Formula & Case & Theory & Remark & Intensity-weighted ⟨ν̃_harm⟩ [cm-1] & ω$_{harm}$ (D in place of H) [cm-1] \\
\hline
α-cristobalite SiO2(101) with 4.9 single silanols per nm² & band of the umbrella of CH3 bonded to N (6 modes per cell) at the reacting site after the step Zn-O-H* + Hf(NMe2)4 → Zn-O-Hf(NMe2)3* + HNMe2 (earlier: ZnMe2 binds at O-H and loses Me as CH4, then H2O replaces the grafted group's Me with OH, releasing CH4), 1.6 nm² cell & r2SCAN+rVV10 & such values missed their lab check in r2SCAN+rVV10; the product may have lower forms & 1452 & 1105 \\